DFT results

Compound & Space group & Theory & 450 nm reflectance [%] & 550 nm reflectance [%] & 633 nm reflectance [%] & 650 nm reflectance [%] \\
\hline
Ti3Nb2Pt & Cmmm & r2SCAN & 56 & 61 & 61 & 62 \\
CaY2Pt3 & P4/mmm & r2SCAN & 41 & 57 & 63 & 63 \\
Ag2InAl2 & P4/mbm & r2SCAN & 80 & 81 & 80 & 79 \\
Y2Ir3AuSi4 & P-4m2 & r2SCAN & 35 & 48 & 55 & 57 \\
TiNb2Al2 & P4/mbm & r2SCAN & 47 & 46 & 47 & 47 \\
LaAgIn6 & P4/mmm & r2SCAN & 67 & 64 & 63 & 63 \\
TiPd4Al5 & P4/mmm & r2SCAN & 37 & 59 & 62 & 63 \\
Ti2Ga3 & P4/m & r2SCAN & 50 & 49 & 51 & 52 \\
SrAuIn2 & Cmcm & r2SCAN & 61 & 58 & 55 & 55 \\
Cu8ZnIn2 & Immm & r2SCAN & 54 & 71 & 84 & 86 \\
PuGa & Immm & r2SCAN & 52 & 55 & 58 & 58 \\
Sc4RhAu3 & Pmmm & r2SCAN & 28 & 33 & 49 & 52 \\
Ti4CAs2N & P-3m1 & r2SCAN & 47 & 50 & 51 & 51 \\
ZrTiTe4 & P2/m & r²SCAN+rVV10 & 35 & 30 & 39 & 41 \\
NbMn4In & F-43m & r2SCAN & 54 & 61 & 64 & 64 \\
ZrPd12In3 & P4/mmm & r2SCAN & 56 & 67 & 65 & 64 \\